Computed values

hexagonal Al2CO (space group P-6m2, #187); DFT-r2SCAN; D_calc 3.26 g/cc; atomisation energy per atom 5.77 eV atom⁻¹ [measured: Al2CO (wurtzite, P63mc): density = 3.09 g/cm³ (X-ray density)]
NaLa2RuO6 (space group P21/c); DFT-PBE; D_calc 6.04 g/cc; E_hull (compound itself excluded from the hull) -17 meV atom⁻¹; atomisation energy per atom 5.88 eV atom⁻¹
Mo3PoTe5 (space group P3), no spin; r2SCAN+D4; D_calc 7.82 g/cc
CrO(OH) (space group Pnma); r2SCAN+rVV10; D_calc 4.41 g/cc; E_hull (compound itself excluded from the hull) -22 meV atom⁻¹; atomisation energy per atom 4.92 eV atom⁻¹ [measured: density = 4.47 g/cm³ (bracewellite, single crystal)]
tetragonal NiTa2 (space group I4/mmm, #139); DFT-PBE; D_calc 14.58 g/cc; E_hull (compound itself excluded from the hull) 223 meV atom⁻¹; atomisation energy per atom 7.03 eV atom⁻¹; DOS at the Fermi level 1.50 per eV per atom
NbFeSi (space group Pnma); DFT-PBEsol; D_calc 7.44 g/cc; DOS at the Fermi level 0.84 per eV per atom
cubic Ir6Ca2B (space group Fm-3m, #225); DFT-PBE; D_calc 14.91 g/cc; E_hull (compound itself excluded from the hull) 224 meV atom⁻¹; atomisation energy per atom 6.22 eV atom⁻¹; DOS at the Fermi level 0.82 per eV per atom
Pb2PtI6 (space group P21/c), no spin; r2SCAN+rVV10; D_calc 7.03 g/cc; atomisation energy per atom 2.85 eV atom⁻¹
cubic RhTmTe (space group F-43m, #216); DFT-PBE; D_calc 9.78 g/cc; E_hull (compound itself excluded from the hull) -70 meV atom⁻¹; DOS at the Fermi level 0.01 per eV per atom
LiSbF6 (space group R-3); DFT-r2SCAN; D_calc 3.96 g/cc; E_hull (compound itself excluded from the hull) -151 meV atom⁻¹; atomisation energy per atom 3.92 eV atom⁻¹
Rb2Pt3S4 (space group Fmmm); DFT-r2SCAN; D_calc 6.42 g/cc; E_hull (compound itself excluded from the hull) -4 meV atom⁻¹; atomisation energy per atom 4.23 eV atom⁻¹
cubic Tl3Ho (space group Pm-3m, #221); DFT-PBE; D_calc 11.92 g/cc; E_hull (compound itself excluded from the hull) -15 meV atom⁻¹; DOS at the Fermi level 0.51 per eV per atom